Computed values

1. lone Mo adatom on the Zn-alloyed Ru(0001) surface, with Zn in 25% of top-layer sites: RPBE (remark: the same calculation in r2SCAN+rVV10 missed its lab check on metal adatoms; the added element's arrangement is assumed) adatom adsorption energy, E_ads = E(slab+atom) − E(slab) − E(atom) -4.972 eV
2. wurtzite AlN doped with 8.33% La on the cation sites, film orientation (0001), 0% biaxial strain, single quasi-random Al44La4N48 supercell, mono-domain: LDA (remark: not checked against measurements) e33 1.68 C/m², e31 -0.66 C/m², e15 -0.50 C/m², effective thin-film piezoelectric coefficient e31,f -1.24 C/m²
3. gaseous FeBr(CO)3, name: bromotricarbonyliron: PBE0-D3(BJ)//ωB97X-D3(BJ) (remark: not checked against measurements) anion VDE 3.27 eV
4. silanol-terminated SiO2 (α-cristobalite, (101) face) with 4.9 single ≡Si–OH sites per nm², surface O atom (bonded to Si, and to In of the adsorbate; 0.5 Å below the adsorbate-free surface's top heavy atom) beside the adsorbed product of the step In-O-H* + Hf(NMe2)4 → In-O-Hf(NMe2)3* + HNMe2 (earlier: InMe3 binds at O-H and loses Me as CH4, then H2O replaces the grafted group's Me with OH, releasing CH4 (twice)), adsorption density 0.61 nm⁻²: r2SCAN+rVV10 (remark: the product may have lower forms) bond distance R(O–Si) 1.58 Å, r(O_surf–In_ads) 2.00 Å
5. aqueous cleavage of the Si-B bond of SiH2(OH)-BH3⁻ (a cluster model of boron-doped silicon) by water, 3 additional explicit water molecules, pure water, direct pathway without an adduct: ωB97M-V/C-PCM//B3LYP-D4 (remark: this method missed its lab check) Gibbs free energy of association of the separated reactants into the reactant complex at 25 °C 11.5 kJ mol⁻¹, free energy of TS1 (H transfer) relative to isolated reactants at 25 °C 143.8 kJ mol⁻¹, G(intermediate) − G(separated reactants) with the bond still intact at 25 °C 40.8 kJ mol⁻¹, Gibbs energy of the second transition state relative to the separated reactants (Si-O forms and Si-B breaks, 25 °C) 51.2 kJ/mol, relative Gibbs energy of the post-reaction complex (25 °C, separated reactants as zero) -84.8 kJ mol⁻¹
6. amorphous TiO2 with 4.1 OH per nm², H2O adsorbed on a full inhibitor layer of ethanol (bound by EtOH + OH* → C2H5O* + H2O; 4.1 per nm²), 1.46 nm² cell: transition-state theory on r2SCAN+rVV10 (remark: this method missed its lab check on layers' densities and losses; one patch of a glass that a learned potential made) activation energy of non-dissociative desorption at 250 °C (Arrhenius) 0.77 eV, log10 of the prefactor of molecular desorption in s⁻¹ at 250 °C 16.7, base-10 logarithm of the rate constant for desorption of the intact molecule in s⁻¹ at 150 °C 7.5, base-10 logarithm of the rate constant for desorption of the intact molecule in s⁻¹ at 250 °C 9.3, base-10 logarithm of the rate constant for desorption of the intact molecule in s⁻¹ at 350 °C 10.4, base-10 logarithm of the rate constant for desorption of the intact molecule in s⁻¹ at 450 °C 11.3
7. Co_Cu substitutional defect at the (112) symmetric [1-10]-tilt grain boundary in θ-CuAl2, solute coverage of one atom per 0.83 nm²: r²SCAN (remark: not checked against measurements; the fracture surfaces are metastable) Δ(2γ_int) per solute atom in the Rice-Wang model, solute at its most stable site on either fracture surface (negative = embrittling) 0.57 eV, Δ(2γ_int), solute at its most stable site on either fracture surface 0.11 J m-2, surface binding energy of the solute with respect to a substitutional site in bulk CuAl2, most stable site on either fracture surface, negative for binding 0.03 eV
8. a-GaZnO (Ga:Zn = 1:5), Ga atom (neighbours O at 1.78, 1.81 and 1.89 Å; H at 1.66 Å; nearest metal Zn at 2.82 Å; 1.66 Å from the defect) at an O vacancy holding two H (charge 0; as two H on metals; the missing O was bonded to 2 Ga and 1 Zn; nearest metals Ga at 1.7 Å, Zn at 1.9 Å, Ga at 2.9 Å, Zn at 3.4 Å and Zn at 3.6 Å): r²SCAN (remark: such values missed their lab check; a learned potential made the glass; includes a lasting rearrangement of the glass) ⁷¹Ga QCC (C_Q) -22.3 MHz, quadrupole asymmetry parameter η 0.69
9. reaction H2* → 2 H* on Si-terminated CoSi2(111) precovered with 13.5 Si per nm², periodic surface cell of 1.12 square nanometres: harmonic transition-state theory on RPBE//rev-vdW-DF2 (remark: the saddle has no imaginary mode on a rigid slab) log10 of the forward rate constant in s⁻¹ at 200 °C 2.4, log10 of the forward rate constant in s⁻¹ at 300 °C 3.7, log10 of the forward rate constant in s⁻¹ at 400 °C 4.6, log10 kb (s⁻¹ per site, unit coverages) at 300 °C 1.1, log10 of the fraction of gas-phase collisions with the surface that lead to reaction at 300 °C -8.9
10. gas-phase reaction AlH2(EtCp) → AlH(EtCp) + H: a collision-limit estimate on r2SCAN-D4//PBE0-D3(BJ) with Lindemann falloff (remark: not checked against measurements) log10(k_max / s⁻¹) at 300 °C in 100 Pa N2, with k_max an upper bound on the rate constant -12.5
11. beta-Si3N4, O–H defect pair (O_i–H_i), in the q = +1 charge state: r²SCAN (remark: such values missed their lab check) ΔEB(N 1s) w.r.t. perfect bulk (initial-state approx., 1 atom, 1.7 Å from defect center) 4.05 eV, ΔEB(N 1s) w.r.t. perfect bulk (initial-state approx., 1 atom, 2.3 Å from defect center) 0.90 eV, ΔEB(N 1s) w.r.t. perfect bulk (initial-state approx., 1 atom, 2.6 Å from defect center) 0.50 eV, ΔEB(N 1s) w.r.t. perfect bulk (initial-state approx., 1 atom, 2.7 Å from defect center) 0.52 eV, ΔEB(N 1s) w.r.t. perfect bulk (initial-state approx., 1 atom, 2.8 Å from defect center) 0.57 eV, ΔEB(N 1s) w.r.t. perfect bulk (initial-state approx., 1 atom, 2.9 Å from defect center) 0.36 eV
12. clean Si0.5Ge0.5(001)-2×1, reaction SiH2Cl2(g) → SiHCl2* + H* (dissociative adsorption) at the two atoms of one dimer (bare Si and bare Si), 2.46 nm² cell: transition-state theory on HSE06-D3(BJ)//r2SCAN+rVV10 (remark: r2SCAN+rVV10 missed its lab check on barriers; one random arrangement of the alloy) log10 of the gas-surface reaction rate in s⁻¹ per free site at a reactant gas pressure of 1 Torr and 400 °C 3.4, log10 of the gas-surface reaction rate in s⁻¹ per free site at a reactant gas pressure of 1 Torr and 600 °C 3.0, log10 of the gas-surface reaction rate in s⁻¹ per free site at a reactant gas pressure of 1 Torr and 800 °C 2.7, log10 of the gas-surface reaction rate in s⁻¹ per free site at a reactant gas pressure of 1 Torr and 1000 °C 2.6, log10 of the rate constant in s⁻¹ from the adsorbed state at 400 °C 10.7, log10 of the rate constant in s⁻¹ from the adsorbed state at 600 °C 10.9
13. Co_i in a-SiN:H ([H] = 20 at.%), charge state q = +1, arithmetic mean over cells: PBEsol on r2SCAN geometries (remark: not checked against measurements; the glass is a bond-switching model) migration barrier over 10 Å from the lowest-energy site 1.75 eV
14. MoBr on the (321) surface of molybdenum: optB88-vdW//rev-vdW-DF2 (remark: the same calculation in rev-vdW-DF2 missed its lab check; some starts fell apart, so it may be short-lived) energy of formation from Mo(s), HBr(g) and H2(g) -2.08 eV
15. RuAl in Pm-3m, no. 221, iron replacing aluminum at the fault corresponding to the peak of the [001](110) GSFE curve: RPBE on r2SCAN geometries (remark: not checked against measurements; the straight path's top, though a path that relaxes sideways is lower) ΔE_seg (site adjacent to the fault plane, nearest position, negative = segregation favored) 0.578 eV, E_seg at the most stable site near the fault, negative for binding 0.006 eV
16. InGaZnO4 in P2/m, Os on Ga's site, Ga and Zn ordered in rows, charge +3, spin 1, about Cs symmetry, nucleus: Zn with 4 O at 1.91 to 2.10 Å, 3.32 Å from the atom with the most spin, mean of 2 alike: HSE06 (remark: the isotropic part lacks core polarization) principal component of A(⁶⁷Zn) with the smallest absolute value 2.06 MHz, ⁶⁷Zn HFC tensor eigenvalue of intermediate magnitude 2.37 MHz, principal component of A(⁶⁷Zn) with the largest absolute value 3.12 MHz
17. a-InZnO (In:Zn = 2:1), O atom (bonded to 4 In at 2.11 to 2.29 Å), pristine, quenched model 2: LAK on r2SCAN geometries (remark: such values missed their lab check; a learned potential made the glass) nuclear quadrupole coupling constant C_Q of ¹⁷O -1.65 MHz
18. the gas-phase dissociative ionization e⁻ + Si(CH2SiMe3)(OMe)3 → Si(CH2SiMe3)(OMe)2⁺ + OCH3 + 2 e⁻: B2GP-PLYP-D3(BJ)//ωB97X-D3(BJ) (remark: not checked against measurements) reaction threshold energy from thermochemistry at 0 K 10.72 eV
19. MoN in Pnma, no. 62, migration of the W interstitial, setting with b shortest and a longest: r²SCAN QB(W, TS) from Bader charge analysis 1.69 e, transition-state tungsten magnetic moment 0.0 Bohr magnetons, relaxation volume at the saddle point 25.2 Å3, shortest W-N interatomic distance at the saddle point 2.07 Å, shortest W-Mo interatomic distance at the saddle point 2.68 Å
20. GaAs (F-43m) at a substitutional Ge doping level of 3.4×10²⁰ cm⁻³ (Ga-site dopant fraction x = 1.56%), periodic dopants in the neutral charge state, lattice vectors of the r2SCAN-relaxed undoped host, spin-orbit effects omitted: LAK on r2SCAN geometries (remark: not checked against measurements) free electrons per dopant 1
21. O vacancy near the interface of amorphous Al2O3 on bixbyite In2O3(001), 1.1 Å into the amorphous Al2O3 from interface 2, total charge +1, reaction: H in the O vacancy → the vacancy + H on a nearby anion: HISS (remark: one path at one site in one model; an end point may not be fully relaxed; more than one step, with one saddle converged; the path dips below its start; not checked against measurements) forward activation energy 1.95 eV
22. Si(001)-(2×1) slab with the remaining surface sites passivated by hydrogen, band of the Si-Cl stretch of Cl bonded to Si (2 modes per cell) at the reacting site after the step SiH2Cl2(g) → SiH2Cl* + Cl* (at the two atoms of one dimer (bare Si and bare Sn)), slab model with a cell area of 2.4 nm²: PBEsol (remark: not checked against measurements; the product may have lower forms) infrared intensity per cell for polarization perpendicular to the surface 39 km/mol
23. gaseous F3NO, name: trifluoramine oxide: binary-encounter-Bethe (BEB) theory on Hartree-Fock orbitals with an ωB97M-V threshold (remark: not checked against measurements) maximum total EI cross section 5.54 Å², energy of the electron-impact ionisation cross-section maximum 125 eV
24. aqueous reaction in which F⁻ breaks the Ge-Ge bond of the Ge model cluster GeH2(OH)-GeH3, plus 3 explicit H2O, etchant conc. 1 M, proceeding associatively: ωB97M-V/SMD//B3LYP-D4 (remark: this method missed its lab check) relative Gibbs energy of the post-reaction complex (25 °C, separated reactants as zero) 37.8 kJ mol⁻¹
25. Ti at the Σ5 (001) twist boundary in face-centred cubic Ir, solute coverage of one atom per 0.74 nm²: PBEsol (remark: the same calculation in r2SCAN missed its lab check) E_seg,min (from a bulk Ir substitutional site, negative if bound) -0.18 eV
26. the gas-phase abstraction WBr5 + CH3 → WBr4 + CH3Br: r2SCAN-D4//ωB97X-D3(BJ) (remark: the same calculation in ωB97M-V missed its lab check on transition metals' reaction enthalpies; strong spin-orbit coupling is left out) molar reaction enthalpy ΔrH at T = 298 K -87.0 kJ mol⁻¹
27. ligand substitution in aqueous medium ([Sn(OH)4(H2O)2] + H⁺ + NO3⁻ ⇄ [Sn(NO3)(OH)3(H2O)2] + H2O), ligand, in any protonation state: nitrate: ωB97M-V/SMD//B3LYP-D4 with no outer waters and a literature proton hydration energy (remark: not checked against measurements, and ωB97M-V/SMD's mean absolute error on binding constants is 8.1 log units) log K value for the reaction at 25 °C -0.4, standard reaction Gibbs energy at 25 °C 2.1 kJ mol⁻¹
28. a-InZnO (In:Zn = 1:1), O atom (bonded to 3 In and 1 Zn; 3.16 Å from the defect) at interstitial H (charge +1; as a hydroxyl; nearest metals Zn at 2.4 Å, In at 2.5 Å, Zn at 2.6 Å, In at 2.7 Å and Zn at 2.7 Å): HSE06 on r2SCAN geometries (remark: such values missed their lab check; a learned potential made the glass; includes a lasting rearrangement of the glass) nuclear quadrupole coupling constant C_Q of ¹⁷O 1.95 MHz
29. gas-phase protolysis ScCp3 + HCOOH → Sc(HCOO)Cp2 + CpH: transition-state theory with Eckart tunneling on PBE0-D3(BJ)//ωB97X-D3(BJ) (remark: the same calculation in ωB97M-V missed its lab check on rates; overstated, as the saddle lies below the reactants) log10(k∞/cm³ molecule⁻¹ s⁻¹) at 100 °C -9.4, log10(k∞/cm³ molecule⁻¹ s⁻¹) at 200 °C -9.4, log10(k∞/cm³ molecule⁻¹ s⁻¹) at 300 °C -9.6, log10(k∞/cm³ molecule⁻¹ s⁻¹) at 400 °C -9.9
30. perovskite SrTiO3:Ca (4 Ca_Sr per 8 f.u.), (001) layer, ε_biaxial = +1%, one quasi-random configuration, SG Pm, pseudocubic setting with a ≤ b: r2SCAN+rVV10 (remark: not checked against measurements; the perovskite cell's tilts and polarity may come from its cation order; for one orientation of the dopants) avg. ∠M–X–M (X = anion linking MX₆ octahedra) 161.0 deg
31. [TiO(H2P2O7)(H2O)3] species in an aqueous medium, distorted octahedral, singlet, ligand bound by 2 phosphoryl O, protonated at phosphoryl O ×2; ligand, in any protonation state: pyrophosphate: B3LYP-D4/C-PCM with no outer waters r(O–H) for the most positive H 0.972 Å, zero-point vibrational energy 347.4 kJ mol⁻¹, CN of Ti 6
32. atomic B on the ferromagnetic Co(0001) surface, B coverage 2.1 atoms/nm², lowest-energy site: rev-vdW-DF2 ν_min(B) (lowest of 3 modes, fixed host) 385 1/cm, middle of the three vibrational frequencies of B (host atoms fixed) 385 1/cm, largest of the three boron vibration frequencies in the rigid-lattice approximation 564 1/cm